First-principles data

When a surface Al atom (bonded to H and 3 O; level with the adsorbate-free surface's top heavy atom) beside reacted SiH4 (split into SiH3 (on O) and H (on Al)) on bare amorphous Al2O3 (coverage 0.90 per nm²) is calculated with HSE06 ΔSCF on r²SCAN+rVV10 geometries (remark: its lab check passed, but had no case like this; one small patch, and a learned potential made the glass; its calibration, in a metal, may not carry over; other products may be lower), the BE(Al 2p3/2) relative to E_vac of the surface prior to adsorption (single-line experimental calibration) is 79.24 eV.